Q: What does r²SCAN give for ScGa3 [P63/mmc]?
A: The plasma frequency is 4.76 eV, the rms Fermi velocity is 6.98 ×10⁵ m/s, the resistivity times mean free path is 15.9 ×10⁻¹⁶ Ω m², the lowest plasma frequency is 4.20 eV, the highest plasma frequency is 5.72 eV and the resistivity times mean free path along best axis is 11.1 ×10⁻¹⁶ Ω m².

Q: What does r²SCAN give for FeRh5Ir6 [Immm]?
A: The electrons per atom (filled shells, Fe 3d) is 6.5, the band centre from the Fermi level (filled shells, Fe 3d) is -3.60 eV, the electrons per atom (filled shells, Rh 4d) is 8.1, the band centre from the Fermi level (filled shells, Rh 4d) is -3.37 eV, the electrons per atom (filled shells, Ir 5d) is 7.9 and the band centre from the Fermi level (filled shells, Ir 5d) is -3.61 eV.

Task: estimate the r²SCAN result for WMo2MnB4 [Amm2].
Answer: elastic constant (C11) 519 GPa, elastic constant (C12) 168 GPa, elastic constant (C13) 192 GPa, elastic constant (C22) 489 GPa, elastic constant (C23) 196 GPa and elastic constant (C33) 512 GPa

Task: estimate the r²SCAN result for Sr5Al5Ge [P-6m2].
Answer: states at the Fermi level 0.37 per eV per atom

Q: What does r2SCAN+rVV10 give for C12H22CdCl2N4S2 [P-1]?
A: The shear modulus is 6.6 GPa, the Young's modulus is 17.5 GPa, the Poisson ratio is 0.33, the density is 1.75 g/cm³, the hydrostatic bulk modulus is 13.9 GPa and the universal anisotropy index is 3.0.

Q: What does r²SCAN give for Ca3Al8 [Immm]?
A: The absorption of a small sphere in water (400 to 700 nm) is 13 μm²/μm³ and the absorption of a small sphere in water (700 to 1350 nm) is 5.4 μm²/μm³.

Task: estimate the r²SCAN result for CaAu2ZnAl2 [P-3m1].
Answer: width of hyperbolic range 0.58 eV and mean interband ε2 from 800 to 2500 nm 25

Task: estimate the r2SCAN+U+rVV10 result for K2CoCl4 [P21/c].
Answer: bulk modulus 19 GPa

Q: What does r²SCAN give for ZrRuGa2 [P21/m]?
A: The states at the Fermi level per eV per atom of its element (Zr 4d) is 0.75, the states at the Fermi level per eV per atom of its element (Ru 4d) is 0.85, the states at the Fermi level per eV per atom of its element (Ga 4s) is 0.026 and the states at the Fermi level per eV per atom of its element (Ga 4p) is 0.21.

Q: What does r²SCAN give for W2FeNi6 [C2/m]?
A: The net moment is 0.0 μB per atom.

Q: What does r²SCAN give for Y3AgCd3Ga2 [P-62m]?
A: The resistivity times mean free path along worst axis is 52.8 ×10⁻¹⁶ Ω m².

Task: estimate the r²SCAN result for CaNiCu2 [R-3m].
Answer: absorption of a small sphere in water (400 to 700 nm) 20 μm²/μm³ and absorption of a small sphere in water (700 to 1350 nm) 5.8 μm²/μm³

Q: What does r²SCAN give for Ca2Nb3Ge4 [P21/c]?
A: The electrons per atom (filled shells, Nb 4d) is 4.4, the band centre from the Fermi level (filled shells, Nb 4d) is -2.01 eV, the electrons per atom (filled shells, Ge 4s) is 1.4, the band centre from the Fermi level (filled shells, Ge 4s) is -8.82 eV, the electrons per atom (filled shells, Ge 4p) is 3.2 and the band centre from the Fermi level (filled shells, Ge 4p) is -2.74 eV.

Task: estimate the r²SCAN result for LiPu4Tl5 [P4/mmm].
Answer: states at the Fermi level 1.09 per eV per atom

Task: estimate the r²SCAN result for ScPd4Sn [C2/m].
Answer: plasma frequency 4.94 eV, rms Fermi velocity 5.78 ×10⁵ m/s, resistivity times mean free path 12.4 ×10⁻¹⁶ Ω m², lowest plasma frequency 4.45 eV, highest plasma frequency 5.59 eV and resistivity times mean free path along best axis 10.4 ×10⁻¹⁶ Ω m²

Q: What does r²SCAN give for HfZnGa [P-6m2]?
A: The reflectance (450 nm) is 45 %, the reflectance (550 nm) is 49 %, the reflectance (633 nm) is 49 % and the reflectance (650 nm) is 49 %.